First-principles data

## K$_6$AgAuO$_2$ in P$\bar{6}$m2, No. 187
PBEsol results
E$_{form}$: -0.59 eV atom⁻¹

## Rb$_2$Mg$_2$AsSb in P4mm, No. 99
PBEsol results
remark: doubtful
one-third of the trace of the high-frequency dielectric tensor: 7.628
lattice thermal conductivity at 300 K, averaged over x, y and z: 2.185 W/mK
phonon thermal conductivity perpendicular to the c-axis at 300 K: 2.843 W/mK
lattice thermal conductivity κ$_L$ along c at 300 K: 0.870 W/mK
average κ$_L$ at 300 K (isotopically pure): 2.215 W/mK
direction-averaged n(0): 2.762

## CoAlSi in P2$_1$/m, No. 11, at 6 GPa
r²SCAN results
lowest Γ-point phonon frequency excluding acoustic modes (imaginary reported as negative): 195.7 cm-1

## potassium hydrosulfide in R3m, No. 160
PBEsol results
static ε$_r$: 6.2

## NbO in Pm-3m
LDA results
remark: without LO-TO splitting
highest Γ-point phonon frequency: 529 cm-1

## Sr4Zr3PbO12 in Im-3m, on the lattice of Ba4Zr3PbO12
r²SCAN results
lowest Γ-point phonon frequency excluding acoustic modes (imaginary reported as negative): -155.3 cm-1
one-third of the trace of the high-frequency dielectric tensor: 4.324
direction-averaged n(0): 2.079
birefringence Δn (n$_e$ − n$_o$): 0.000

## CdRh$_2$Al in Fm$\bar{3}$m, No. 225
HISS results
lowest Γ-point phonon frequency excluding acoustic modes (imaginary reported as negative): 194.0 cm-1

## Sc2SeTe in R3m
TPSS results
E$_{form}$: -1.39 eV atom⁻¹

## HfTa$_2$N in P4/nmm, No. 129
r2SCAN+D3(BJ) results
volume per atom: 14.9 Å³ per atom

## ZrPtAg in I4mm, No. 107, at the lattice parameters of TiPtAg
r²SCAN results
electronic density of states near the Fermi level (within about 0.2 eV): 0.358 states/eV per atom
⟨v$_F$⟩: 5.759 10⁵ m/s

## InAl4N2P3 in R3m
r²SCAN results
volume per atom: 17.2 Å³ per atom

## InGaSSe in R3m, No. 160, (0001) plane strained biaxially by -3%
HSEsol results
calculated E$_g$: 1.86 eV

## MgZr$_2$O$_5$ in Cmcm, No. 63
rigid-ion Morse (force field) results
remark: without LO-TO splitting
highest Γ-point phonon frequency: 898 cm-1

## SrPbP in P4/nmm, No. 129
LDA results
remark: doubtful: it includes the strain energy of another functional's geometry
E$_{form}$: -0.70 eV atom⁻¹

## L10 CoPt, +2% strain applied along the [001] axis
SevenNet-l3i5 (machine-learned potential) results
remark: without LO-TO splitting
highest Γ-point phonon frequency: 215 cm-1

## SnSi$_3$ in Pmmn, No. 59, -4.5% strain applied along the [010] axis
CAM-B3LYP results
calculated E$_g$: 3.35 eV